Calculated properties

- TiCu2 in Cmcm, (001) surface, 10.9 Å film: DFT-r2SCAN surface energy 1.8 J/m²